We ran PBE+D3(BJ) on tellurium-site arsenic (next to 3 W) in WMoS₂Te₂ [P3m1] (1 in 8) and found that its a-axis lattice constant is 3.312 angstrom, its unit-cell parameter c is 12.60 angstrom, its mean distance between the dopant and its 3 nearest neighbours is 2.569 angstrom and its lattice volume change on a per-atom basis is -1.398 %.

When a (11-20) slab of YNbN₂S [P-6m2] (7.3 Å film) is calculated with PET-OMat-S (machine-learned potential), the surface energy γ is 0.72 J m-2.

When tellurium-site arsenic in a sheet of Y₂Te₂Se (1 in 14) is calculated with PBEsol (remark: doubtful: the moment doesn't fit the electron count, so bands are partly filled on this k-mesh), the total magnetic moment per cell is 0.512 Bohr magnetons and the max. atomic spin moment m_s is 0.079 Bohr magnetons.

We ran PBE on WMoGe₂Si₂ [Cmmm] (remark: without LO-TO splitting) and found that its highest optical phonon frequency at Γ is 379 1/cm.